Crystal	Space group	Method	Remark	Result
VNiBa$_2$S$_6$	P$\bar{3}$m1, no. 164	PBEsol	-	E$_{form}$ -1.2 eV atom⁻¹
paraelectric SbSI	-	r2SCAN+rVV10	-	effective hole mass m$_h$* along the direction of largest mass 1.61 m_0; separation ΔE between the top valence band and the next lower band at the hole band edge 0.00 eV; minimum CB to CB+1 separation ΔE$_{min}$ around the CBM 0.00 eV; minimum splitting between the top two valence bands near the VBM 0.00 eV; larger of the average electron and hole effective masses 0.99 m_0
ThLiSb	I4/mmm, no. 139	r²SCAN	-	mass density 7.66 g cm⁻³; signed distance to the hull of all other phases (positive above) 20 meV/atom; cohesive energy 4.16 eV atom⁻¹; N(E$_F$) 0.50 per eV per atom
Pb$_2$CN$_2$S	R$\bar{3}$m, no. 166	r2SCAN+rVV10	without LO-TO splitting	highest optical phonon frequency at Γ 1986 1/cm